Calculated properties

DFT-r2SCAN predicts that Hf3Co8Ga [R3m, no. 160] has a μ_0M_s of 0.68 T and a spin polarization at the Fermi level of -57 %.

r2SCAN+rVV10 gives C30H32N6NiO4P2S4 [P-1] a μ_0M_s of 0.028 T.

r2SCAN+U gives NaCrF6 [Pnma, no. 62] a μ_0M_s of 0.11 T.

DFT-r2SCAN gives Na3Be2F8 [R-3m, no. 166] a μ_0M_s of 0.082 T and a spin polarization at the Fermi level of -100 %.